At the HSE06+BSE level, Hf2N2S (Immm) (-1.2% uniaxial strain along [010]) shows a binding energy of the first direct exciton of 0.258 eV, a lowest dipole-allowed exciton energy of 2.927 eV and a BSE refractive index at 589 nm of 2.876.
At the r2SCAN level, La$_2$CuSi$_3$ (P$\bar{6}$m2) shows a near-Fermi-level density of states (DOS, window half-width ≈ 0.2 eV) of 0.496 states/eV per atom, an intraband plasma frequency ω$_p$ (isotropic average) of 3.860 eV, a ħω_p,ab of 4.619 eV, a Drude plasma energy ħω_p along the c axis of 1.421 eV, a ⟨ρλ⟩ (orientational average) of 18.55 10⁻¹⁶ Ω m² and a ρλ figure of merit for basal-plane transport of 13.11 10⁻¹⁶ Ω m².
At the r2SCAN level, Sr$_2$Au$_4$ZnAgAl$_4$ (C2/m) (at 0.5 gigapascals) (remark: without LO-TO splitting) shows a highest phonon wavenumber at q = 0 (without LO–TO splitting) of 303 cm⁻¹.
According to PET-OMat-S (machine-learned potential), MoRu$_7$ (Cmm2) has an isotropic shear modulus μ (Hill approximation) of 156.9 GPa, a Hill-averaged Young's modulus of 397.6 GPa, a Poisson's ratio from the Hill-averaged bulk and shear moduli of 0.267, a longitudinal sound velocity v$_l$ (polycrystalline) of 6.429 km/s, an aggregate shear-wave velocity V$_S$ of 3.627 km/s and a Debye temperature derived from elastic moduli of 498.6 K.
According to PET-MAD-S 1.6 (machine-learned potential), Mo$_5$GeSi$_4$ (P4/mmm) has a formation energy from the elements of -0.08 eV atom⁻¹.
At the HSE06 level, TaIrRhIn (I$\bar{4}$m2) shows a volume of 16.0 Å³/atom.
At the vdW-DF-cx level, Cs$_2$SrCaI$_2$Br$_4$ (I4/mmm) (in the unit cell of Cs$_2$SrMnI$_2$Br$_4$) shows a calculated lowest direct bandgap of 4.303 eV.
At the PBEsol level, NbRu$_5$Si$_4$ (P4/mmm) shows a K$_0$ of 271 GPa.